{"compound": "alpha-cristobalite SiO2", "system": "Ge(Si), 1 out of 8", "method": "MACE-MPA-0 (machine-learned potential)", "substitution energy [eV]": 3.67}
{"compound": "MoN", "space_group": "P63/mmc", "system": "C substituting for N, 1 in 16", "method": "SevenNet-0 (machine-learned potential)", "substitution energy [eV]": 0.40}
{"compound": "Cu3Sn", "space_group": "P63/mmc", "system": "Cd substituting for Sn, 1 in 6", "method": "DFT-r2SCAN", "remark": "doubtful", "substitution energy [eV]": 0.15}
{"compound": "tetragonal Al9 Nb3 Ti4", "space_group": "P4/mmm", "system": "Mg(Ti) (site 3 of 3), 1 out of 8", "method": "DFT-r2SCAN", "substitution energy [eV]": 1.19}
{"compound": "trigonal B2 In1 N3", "space_group": "P3m1", "system": "Zn(In) (site 2 of 2), 1 out of 8", "method": "DFT-PBEsol", "substitution energy [eV]": -2.08}
{"compound": "monoclinic Al4 Be5 Fe2", "space_group": "C2/m", "system": "Li(Be) (site 3 of 3), 1 out of 15", "method": "rSCAN", "remark": "doubtful: it includes the strain energy of another functional's geometry", "substitution energy [eV]": 1.13}
{"compound": "trigonal Mo1 Nb1 W1", "space_group": "P3m1", "system": "Ti(Nb), 1 out of 9", "method": "PET-OMAD-S (machine-learned potential)", "substitution energy [eV]": -0.20}
{"compound": "CdI2-type HfS2", "system": "Br(S), biaxial ε∥ = -3% on (0001), doping level 1/18", "method": "DFT (LDA)", "remark": "doubtful: it includes the strain energy of another functional's geometry", "substitution energy [eV]": -0.08}